gas-phase dissociative electron attachment e⁻ + TiCp(NH2) → Ti(NH2)⁻ + Cp by ωB97M-V//ωB97X-D3(BJ) (remark: not checked against measurements) => thermochemical threshold at 0 K 3.66 eV
gas-phase dissociative electron attachment e⁻ + Ti(tBu)Cl3 → TiCl3 + tBu⁻ by ωB97M-V//ωB97X-D3(BJ) (remark: not checked against measurements) => thermochemical threshold at 0 K 1.98 eV
gas-phase DEA reaction MoF₂(OH) + e⁻ → MoF(OH) + F⁻ by ωB97M-V//ωB97X-D3(BJ) (remark: not checked against measurements) => thermochemical threshold at 0 K 2.18 eV
gas-phase dissociative ionization e⁻ + MoCl5(SMe2) → MoCl5 + Me2S⁺ + 2 e⁻ by r2SCAN-D4//ωB97X-D3(BJ) (remark: not checked against measurements) => thermochemical threshold at 0 K 9.24 eV
the gas-phase dissociative electron attachment e⁻ + As(SH) → As⁻ + SH by CCSD(T)//ωB97X-D3(BJ) (remark: not checked against measurements) => thermochemical threshold at 0 K 1.63 eV
gas-phase dissociative electron attachment e⁻ + Ru(allyl)Cl(CO)3 → RuCl(CO)3 + allyl⁻ by r2SCAN-D4//ωB97X-D3(BJ) (remark: not checked against measurements) => thermochemical threshold at 0 K 2.12 eV
gas-phase dissociative electron attachment e⁻ + WO2(NEtMe)2 → WO(NEtMe)2⁻ + O by r2SCAN-D4//ωB97X-D3(BJ) (remark: not checked against measurements) => thermochemical threshold at 0 K 7.18 eV
gas-phase ion-pair formation e⁻ + BCl3(SMe2) → BCl3⁻ + Me2S⁺ + e⁻ by CCSD(T)//ωB97X-D3(BJ) (remark: not checked against measurements) => thermochemical threshold at 0 K 8.81 eV